Simulation summary

## trirutile CuTa$_2$O$_6$
r²SCAN results
energy of formation: -2.53 eV/atom

## tetragonal LiTlO$_2$ (#141)
r²SCAN results
shear modulus: 39 GPa
Young's modulus: 102 GPa

## monoclinic V$_2$S$_3$ (#11)
r²SCAN results
bulk modulus: 74 GPa

## rhombohedral La$_2$Au$_{17}$ (#166)
r²SCAN results
volume: 19.8 Å³/atom